Ag2CuSnS4 (I-42m), (111) face by r2SCAN+rVV10 -> surface energy 0.61 J/m²
TmNb2B6 (P6/mmm), (11-21) face by RPA, on RPBE's structures -> adsorption energy of CO in the random phase approximation -1.09 eV
Sc2HfN3 (P-3m1) by r2SCAN+rVV10 -> cell volume per atom 11.4 A^3/atom
ScRu2Sb (Fm-3m), (111) surface by r²SCAN -> surface energy 2.28 J/m²
ordered W0.4Mo0.6 (I4/mmm) by r²SCAN -> compression modulus 292 GPa
Al17O21N3 (P1), neutral Al vacancy, Al-rich by r²SCAN -> formation energy 8.55 eV
PtSi64 (R-3m) by HSE06 with spin-orbit coupling -> calculated band gap 0.81 eV
Sm3ErO6 (R-3) by HSE06 (remark: 4f levels left out) -> calculated Eg^dir 5.57 eV
ordered PbHf0.125Zr0.5Ti0.375O3 (I4mm) by r2SCANh -> calculated band gap with SOC 3.12 eV, mass density 8.23 g cm⁻³, E_compound − E_competing phases 38 meV atom⁻¹
Rh3CuZn4 (I4/mmm) by RPBE -> adsorption energy of atomic hydrogen at the GGA-RPBE level -0.33 eV, adsorption energy of CH3 calculated with the RPBE functional 1.03 eV, RPBE ΔΔE_ads (H − CH3) -1.36 eV
Mn2Ni (Immm), (110) face, slab: large by r²SCAN -> meta-GGA (r2SCAN) adsorption energy for *O -0.90 eV
Ba2Ni2Zn (R-3m) by r²SCAN -> formation energy -0.11 eV atom⁻¹